Calculated properties

Calculations on a Ga atom (bonded to 5 O; 3.63 Å from the defect) at interstitial H (charge -1; as a hydroxyl; nearest metals In at 2.5 Å, Ga at 2.6 Å, Ga at 2.6 Å, In at 3.0 Å and Ga at 3.2 Å) in amorphous In-Ga oxide (In:Ga = 1:5) with HSE06 on r2SCAN geometries (remark: such values missed their lab check; a learned potential made the glass; metals trap two of the electrons, and in HSE06 such forms are almost never as stable as charge +1) yield a C_Q (e²qQ/h) of ⁷¹Ga of 25.7 MHz. With HSE06 on r2SCAN geometries, we obtain for a Ga atom (bonded to 5 O at 1.85 to 2.05 Å) in a-InGaO (In:Ga = 1:2) (pristine structure from quench run 3) (remark: such values missed their lab check; a learned potential made the glass) a C_Q (e²qQ/h) of ⁷¹Ga of 26.9 MHz. With LAK on r2SCAN geometries, we obtain for a Ga atom (bonded to 4 O; 3.80 Å from the defect) at interstitial H (charge -1; as H on metal; nearest metals Ga at 1.6 Å, Ga at 2.5 Å, Zn at 2.7 Å, Ga at 2.8 Å and Zn at 3.0 Å) in a-GaZnO (Ga:Zn = 1:1) (remark: such values missed their lab check; a learned potential made the glass; usually not the lowest form at this charge; includes a lasting rearrangement of the glass) a C_Q (e²qQ/h) of ⁷¹Ga of 15.0 MHz. With r2SCAN, we obtain for a Ga atom (bonded to 6 O at 1.91 to 2.08 Å) in amorphous In-Ga oxide (In:Ga = 2:1) (defect-free, quenched sample 5) (remark: such values missed their lab check; a learned potential made the glass) a C_Q (e²qQ/h) of ⁷¹Ga of 12.2 MHz and a η_Q of 0.57. Calculations on a Ga atom (bonded to 4 O; 3.12 Å from the defect) at interstitial H (charge +1; as a hydroxyl; nearest metals Ga at 2.5 Å, Ga at 2.5 Å, Ga at 2.7 Å, Ga at 2.9 Å and Ga at 3.1 Å) in amorphous Ga2O3 with LAK on r2SCAN geometries (remark: such values missed their lab check; a learned potential made the glass) yield a C_Q (e²qQ/h) of ⁷¹Ga of -16.4 MHz. With r2SCAN, we obtain for a Ga atom (bonded to 5 O at 1.90 to 2.06 Å) in a-InGaZnO (In:Ga:Zn = 2:3:1) (pristine structure from quench run 6) (remark: such values missed their lab check; a learned potential made the glass) a C_Q (e²qQ/h) of ⁷¹Ga of 12.6 MHz and a η_Q of 0.45. With r2SCAN, we obtain for a Ga atom (bonded to 5 O at 1.84 to 2.12 Å) in a-InGaZnO (In:Ga:Zn = 1:4:1) (pristine structure from quench run 8) (remark: such values missed their lab check; a learned potential made the glass) a C_Q (e²qQ/h) of ⁷¹Ga of 9.1 MHz and a η_Q of 0.81. Calculations on a Ga atom (bonded to 4 O; 3.21 Å from the defect) at an O vacancy with one H 3.6 Å away (charge -1; as H on metal; the missing O was bonded to 2 In and 1 Ga; the metals nearest to the vacant site are Zn at 1.5 Å, In at 1.9 Å, Zn at 2.1 Å, Zn at 2.6 Å and Ga at 3.0 Å) in amorphous InGaZnO4 (cooled at 270 K/ps) with HSE06 on r2SCAN geometries (remark: such values missed their lab check; a learned potential made the glass; metals trap two of the electrons, and in HSE06 such forms are almost never as stable as charge +1; includes a lasting rearrangement of the glass) yield a C_Q (e²qQ/h) of ⁷¹Ga of 21.4 MHz. With r2SCAN, we obtain for a Ga atom (bonded to 5 O; 3.70 Å from the defect) at an O vacancy holding one H (charge +1; as H on metal; the missing O was bonded to 2 In, 1 Ga and 1 Zn; nearest metals Ga at 1.9 Å, Zn at 2.1 Å, In at 2.3 Å, In at 2.7 Å and In at 3.2 Å) in a-InGaZnO (In:Ga:Zn = 3:2:1) (remark: such values missed their lab check; a learned potential made the glass) a C_Q (e²qQ/h) of ⁷¹Ga of 26.3 MHz and a η_Q of 0.56. With LAK on r2SCAN geometries, we obtain for a Ga atom (bonded to 4 O and 1 H; to 4 O without the defect; 1.57 Å from the defect) at an O vacancy holding one H (charge +1; as H on metal; the missing O was bonded to 3 Ga; nearest metals Ga at 1.6 Å, Ga at 1.9 Å, Ga at 2.3 Å, Ga at 3.2 Å and Ga at 3.6 Å) in a-GaZnO (Ga:Zn = 5:1) (remark: such values missed their lab check; a learned potential made the glass; includes a lasting rearrangement of the glass) a C_Q (e²qQ/h) of ⁷¹Ga of -26.1 MHz. Calculations on a Ga atom (bonded to 4 O; 3.59 Å from the defect) at an O vacancy holding one H (charge +1; as H on metal; the missing O was bonded to 1 In, 1 Ga and 1 Zn; nearest metals Zn at 2.0 Å, Ga at 2.0 Å, In at 2.9 Å, Ga at 3.1 Å and Ga at 3.2 Å) in a-InGaZnO (In:Ga:Zn = 1:2:1) with LAK on r2SCAN geometries (remark: such values missed their lab check; a learned potential made the glass) yield a C_Q (e²qQ/h) of ⁷¹Ga of 9.1 MHz. Calculations on a Ga atom (bonded to 5 O at 1.84 to 2.08 Å) in a-InGaZnO (In:Ga:Zn = 1:3:2) (pristine structure from quench run 6) with HSE06 on r2SCAN geometries (remark: such values missed their lab check; a learned potential made the glass) yield a C_Q (e²qQ/h) of ⁷¹Ga of -20.4 MHz. Calculations on a Ga atom (bonded to 4 O; 2.99 Å from the defect) at an O vacancy (charge 0; the missing O was bonded to 3 In; nearest metals In at 1.6 Å, In at 2.2 Å, In at 2.6 Å, In at 2.8 Å and Ga at 3.0 Å) in a-InGaO (In:Ga = 3:1) with HSE06 on r2SCAN geometries (remark: such values missed their lab check; a learned potential made the glass) yield a C_Q (e²qQ/h) of ⁷¹Ga of 8.3 MHz. With LAK on r2SCAN geometries, we obtain for a Ga atom (bonded to 4 O; 3.86 Å from the defect) at interstitial H (charge -1; as a hydroxyl; nearest metals Zn at 2.3 Å, Ga at 2.4 Å, Zn at 2.9 Å, Ga at 2.9 Å and Ga at 3.1 Å) in a-GaZnO (Ga:Zn = 2:1) (remark: such values missed their lab check; a learned potential made the glass; metals trap two of the electrons; includes a lasting rearrangement of the glass; the sign means little, as η is near 1) a C_Q (e²qQ/h) of ⁷¹Ga of 14.9 MHz. Calculations on a Ga atom (bonded to 4 O; 3.16 Å from the defect) at interstitial H (charge -1; as H on metal; nearest metals Zn at 1.7 Å, Zn at 1.8 Å, Zn at 1.9 Å, Zn at 2.4 Å and Ga at 3.1 Å) in a-InGaZnO (In:Ga:Zn = 1:3:6) with LAK on r2SCAN geometries (remark: such values missed their lab check; a learned potential made the glass; usually not the lowest form at this charge; includes a lasting rearrangement of the glass) yield a C_Q (e²qQ/h) of ⁷¹Ga of 8.4 MHz. With r2SCAN, we obtain for a Ga atom (bonded to 4 O at 1.81 to 1.89 Å) in a-InGaO (In:Ga = 1:1) (pristine structure from quench run 7) (remark: such values missed their lab check; a learned potential made the glass) a C_Q (e²qQ/h) of ⁷¹Ga of 17.9 MHz and a η_Q of 0.43.